Computed values

crystal	space group	system	functional	remark	result
VSeS	P-3m1, no. 164	superlattice with a 2 + 2 repeat	rev-vdW-DF2	-	density of states within about 0.4 eV of the Fermi level 0.668 states/eV per atom
CdPbAsP	P-4, no. 81	superlattice with a 2 + 2 repeat	DFT-HSE06	doubtful: it includes the strain energy of another functional's geometry	energy of formation 0.0 eV per atom
ordered InAl0.5Ga0.5NAs	Pc, no. 7	superlattice with a 2 + 2 repeat	DFT-r2SCAN	-	volume 19 Å³ per atom
PtGe2	Pnnm, no. 58	-	DFT-r2SCAN	-	energy of formation -0.3 eV per atom